Calculated properties

When B on O's site in bixbyite In2O3 (Ia-3) (charge +5, B relaxed off the site, like an interstitial beside a vacancy, no free-carrier scattering, 1e20 defects/cm³) is calculated with r²SCAN + T-matrix and Boltzmann transport (remark: this method missed its lab check on dopants that give free carriers; the defect's scattering is probably a little low), the phonon thermal conductivity at 300 K with defect-induced force-constant changes but no mass difference is 8.59 W m⁻¹ K⁻¹.
We ran r²SCAN+rVV10 on rescaled rev-vdW-DF2 geometries on Zn on one Si site 0.3 Å below the Si-terminated C49-TiSi2(021) surface (setting with a < c < b) (remark: the same calculation in rev-vdW-DF2 missed its lab check on pure metals; the real surface would probably be partly covered by its own adatoms) and found that its formation energy of substitutional Zn on the Si site (referenced to the elemental solids) is 0.48 eV and its energy change on moving the impurity to this site from an equivalent site 5.1 Å below the surface is -0.01 eV.
We ran DFT (PBEsol) on the band of the torsion of OH bonded to Ge (one mode per cell) at the reacting site after the step O-H* + Hf(NMe2)4 → O-Hf(NMe2)3* + HNMe2 on fully passivated Ge(100)-2×1 with one OH on each dimer atom along one side of the row and one H on each along the other (1.3 nm² surface cell) (remark: not checked against measurements; another conformer than in r2SCAN+rVV10; the product may have lower forms) and found that its IR intensity per cell with the field normal to the surface is 0.2 km/mol.
When lithium diffusing interstitially in molybdenum monophosphide (P-6m2, hexagonal) is calculated with PBEsol on r²SCAN geometries (remark: not checked against measurements), the migration energy along [001] is 2.20 eV, the upper limit on the migration energy for diffusion in all three dimensions is 3.20 eV and the dissolution energy of Li at the rate-limiting saddle point (reference: bulk lithium) is 4.05 eV.
When the gas-phase reaction of Ti(CH3CH(CH3)O)4 with SiH4 to form Ti(CH3CH(CH3)O)3(SiH3) and CH3CH(CH3)OH is calculated with PW6B95-D3(BJ)//ωB97X-D3(BJ) (remark: not checked against measurements), the ΔH‡(298 K) relative to separated reactants on the singlet surface is 151.7 kJ mol⁻¹.
We ran r2SCAN meta-GGA on B on Si's site next to C on N's site in β-Si3N4 (P63/m) (on the N site with 3 Si neighbours at a mean 1.73 Å, net spin 0 μB at charge 0 and 1 μB at charge -1) (remark: such values missed their lab check) and found that its E_rel (q = 0, from the q = -1 geometry) is 0.58 eV, its Huang–Rhys factor for lattice relaxation after the charge-state change -1 → 0, evaluated in charge state 0 is 12, its 1D effective phonon energy ħΩ, charge 0, 0/-1 CCD is 35 meV, its E_rel (q = -1, from the q = 0 geometry) is 2.96 eV, its Huang–Rhys factor for lattice relaxation after the charge-state change 0 → -1, evaluated in charge state -1 is 60 and its 1D effective phonon energy ħΩ, charge -1, 0/-1 CCD is 47 meV.
When an O atom (bonded to 4 Hf at 2.04 to 2.78 Å; 2.6 Å from the defect's centre; 1.0 Å into the amorphous HfO2 from the SiO2/HfO2 interface nearest the channel's upper face) at an O vacancy (charge +1; spin moment 1 μB; 1.5 Å into the amorphous HfO2 from the SiO2/HfO2 interface nearest the channel's upper face) in a stack of HfO2/SiO2 on Si(110) is calculated with HSE06 hybrid DFT (remark: one small model of the interface), the IAO atomic charge of oxygen in the electronic ground state is -0.78 e.
We ran transition-state theory with Eckart tunneling on PBE0-D3(BJ)//ωB97X-D3(BJ) on the gas-phase protolysis Ir(EtCp)(CO)2 + HCOOH → Ir(HCOO)(CO)2 + EtCpH (EtCpH: 1-ethylcyclopentadiene) (remark: the same calculation in ωB97M-V missed its lab check on rates; part of the path wasn't followed, so the barrier may be higher) and found that its log10 of the high-pressure-limit rate constant (cm³ molecule⁻¹ s⁻¹) at 100 °C is -26.9, its log10 of the high-pressure-limit rate constant (cm³ molecule⁻¹ s⁻¹) at 200 °C is -24.4, its log10 of the high-pressure-limit rate constant (cm³ molecule⁻¹ s⁻¹) at 300 °C is -22.8 and its log10 of the high-pressure-limit rate constant (cm³ molecule⁻¹ s⁻¹) at 400 °C is -21.6.
When SiH4 on Si-terminated tetragonal WSi2(112) with 18.5 preadsorbed W atoms per nm² (supercell area of 1.24 nm²) is calculated with rev-vdW-DF2 (remark: an adsorbed state may be short-lived; it may split as it lands; the layer is metastable), the net adsorbate charge (Bader partitioning of the electron density) is -0.59 e, the adsorption-induced work function change is 0.14 eV and the highest adsorbate normal-mode frequency (harmonic approximation) is 2118 cm⁻¹.
We ran HSE06 ΔSCF on a Ga atom (bonded to 4 O at 1.82 to 1.86 Å; 2.9 Å from the defect's centre; 0.5 Å into the amorphous InGaZn4O7 from the interface) at interstitial O (charge 0; 0.3 Å into the amorphous Al2O3 from the interface) in a stack of amorphous Al2O3 on an amorphous InGaZn4O7 substrate (remark: atoms' shifts narrowly missed their lab check; one small model of the interface) and found that its ΔBE(Ga 2p) vs. the interior mean of defect-free amorphous InGaZn4O7 is 0.36 eV.
We ran LAK on r²SCAN geometries on a Zn atom (bonded to 4 O; 3.90 Å from the defect) at an O vacancy holding one H (charge +1; as H on metal; the missing O was bonded to 2 In and 1 Zn; nearest metals Zn at 2.0 Å, In at 2.1 Å, In at 2.5 Å, Zn at 2.8 Å and Zn at 3.2 Å) in amorphous ternary oxide containing indium and zinc in a mole ratio of 1 to 5 (remark: such values missed their lab check; a learned potential made the glass) and found that its ⁶⁷Zn C_Q is -12.2 MHz.
We ran PBEsol on r²SCAN geometries on vacancy-mediated platinum diffusion in niobium subnitride (P-31m, trigonal) (at a Nb lattice site with a paired Nb vacancy, rich limits bounded by the pure elements or by spontaneously forming vacancies, no competing compounds included) (remark: the same calculation in r2SCAN missed its lab check; diffusion in real samples may be far faster) and found that its Ea for diffusion, equilibrium cv, Nb-rich is 5.98 eV and its Ea for diffusion, equilibrium cv, N-rich is 4.37 eV.
We ran ωB97M-V/SMD//B3LYP-D4 on the first transition state in the aqueous cleavage of the Ge-O bond of Ge(OH)3-OSiH3 (a cluster model of SiGe's oxide) by oxalic acid (3 further explicit waters, etchant at 1 mol/L, associative path; at this point: Ge-O forms) and found that its Wiberg bond order (WBO) of the germanium–oxygen bond to the leaving group is 0.72, its IAO charge on the central Ge atom is 1.78 e, its intrinsic atomic orbital (IAO) charge of the departing oxygen is -0.98 e and its forming-bond Ge–O Wiberg index is 0.15.
We ran r²SCAN+rVV10//rev-vdW-DF2 on Rh(cyclo[CCHCHCHCH])(CO)2 on Rh(100) (remark: the same calculation in rev-vdW-DF2 missed its lab check; an adsorbate's ring lies on the surface, and has nearly left its metal) and found that its formation energy relative to Rh(s), CH4(g), H2O(g) and H2(g) is 6.68 eV.
When TaN (WC-type), (10-12) twin boundary, Cu on Ta site (one segregated atom for every 0.69 nm² of boundary) is calculated with r2SCAN meta-GGA (remark: not checked against measurements), the effect of solute on work of separation, per solute atom, Rice-Wang (positive = cohesion-enhancing, negative = embrittling), ground-state solute site on either fracture surface is -1.28 eV, the W_sep(segregated) − W_sep(clean), solute at the lowest-energy site on either fracture surface is -0.30 J/m^2 and the surface segregation energy from a substitutional site in bulk TaN, solute at its most stable site on either fracture surface (negative if bound) is -3.18 eV.
We ran rev-vdW-DF2 on an ordered monolayer of the thiol C18H38S (R-SH → RS* + ½ H2, R = octadecyl) on bare Co(0001) (4.76 molecules per nm², 1 per cell) (remark: this kind of calculation missed its lab check) and found that its d_SAM (top uncoated-surface atom to top adsorbate atom, excl. H) is 20.1 angstrom.